DFT results

## WTi2C3 in Cm
r2SCAN meta-GGA results
remark: doubtful
electron-phonon mass enhancement parameter λ: 0.517
electron MFP at 300 K: 2.584 nm

## V2Ti2CN in Pm
r2SCAN meta-GGA results
electron-phonon mass enhancement parameter λ: 0.428
electron MFP at 300 K: 3.209 nm

## Sc3TiIr4 in P4/mmm
r2SCAN meta-GGA results
remark: doubtful
electron-phonon mass enhancement parameter λ: 0.271

## Be5Cu in F-43m, on the lattice of Be5Pd
DFT (PBEsol) results
electron-phonon mass enhancement parameter λ: 0.363
electron MFP at 300 K: 14.29 nm

## NbTiN2 in Pmc2_1, orthorhombic, on the lattice of NbMoN2
DFT (PBEsol) results
electron-phonon mass enhancement parameter λ: 0.448
electron MFP at 300 K: 3.620 nm

## V2CGe MAX phase, +2.25% shear strain between [1-100] and [11-20]
DFT (PBEsol) results
electron-phonon mass enhancement parameter λ: 0.433
electron MFP at 300 K: 4.979 nm

## MoTaNbAl9 in Fmm2, orthorhombic
r2SCAN meta-GGA results
electron-phonon mass enhancement parameter λ: 0.487
electron MFP at 300 K: 4.547 nm

## AuCu3 in Pmm2, orthorhombic
DFT (PBEsol) results
electron-phonon mass enhancement parameter λ: 0.190
electron MFP at 300 K: 25.64 nm
experiment: AuCu3 (ordered, Pm-3m): electron–phonon coupling constant 0.13 (4.2 K, ordered (annealed) alloy, point-contact lambda derived from spectra, point-contact spectroscopy)

## La2GaSi in Pmc2_1, orthorhombic
r2SCAN meta-GGA results
electron-phonon mass enhancement parameter λ: 0.524
electron MFP at 300 K: 2.281 nm

## MoNbAl6 in Cmmm, orthorhombic
r2SCAN meta-GGA results
electron-phonon mass enhancement parameter λ: 0.533
electron MFP at 300 K: 4.030 nm

## TaNbCo6 in Fm-3m, +1% biaxial strain in the (110) plane
DFT (PBEsol) results
electron-phonon mass enhancement parameter λ: 0.192
electron MFP at 300 K: 9.089 nm

## TiTaVRh in F-43m, cubic
r2SCAN meta-GGA results
electron-phonon mass enhancement parameter λ: 0.396
electron MFP at 300 K: 5.670 nm

## VGe in P2_13, cubic
DFT (PBEsol) results
electron-phonon mass enhancement parameter λ: 0.290
electron MFP at 300 K: 5.728 nm

## NbTiMo2 in Imm2, orthorhombic, on the lattice of NbWMo2
DFT (PBEsol) results
electron-phonon mass enhancement parameter λ: 0.476
electron MFP at 300 K: 6.844 nm

## IrAg3 in Cmmm
DFT (PBEsol) results
electron-phonon mass enhancement parameter λ: 0.484
electron MFP at 300 K: 9.690 nm

## Co3NiSi8 in Pm-3m, cubic, +1.5% biaxial strain in the (110) plane
r2SCAN meta-GGA results
electron-phonon mass enhancement parameter λ: 0.311
electron MFP at 300 K: 14.51 nm